Simulation summary

HISS predicts that MnPtHf (space group I4mm, tetragonal) has a magnetic moment of 0.0 μB/atom.